First-principles data

Q: What does r2SCAN meta-GGA give for substitutional Zn on the Ga site in VFe6Ga [P4/mmm] (1 in every 4 substituted) (remark: doubtful)?
A: The density of states within about 0.4 eV of the Fermi level is 0.578 states/eV per atom, the spin polarisation near the Fermi level is -25.70 %, the net spin moment of the cell is 52.55 μB and the largest spin moment on one atom is 2.714 μB.